Simulation summary

formula; space group; method; result
Ir6BeZnGa4; P4mm; DFT-PBEsol; energy of formation -0.4 eV per atom
Hf3O10Se2Zr3; Pc; r2SCAN+rVV10; volume 12 Å³ per atom
Ba2LaNb2O12Ru2Sr(001) surface; P4_2/nnm; DFT-r2SCAN; surface energy 1.3 J/m²
La3O13Si4Y(1-10) surface; P-1; DFT-r2SCAN; surface energy 1.1 J/m²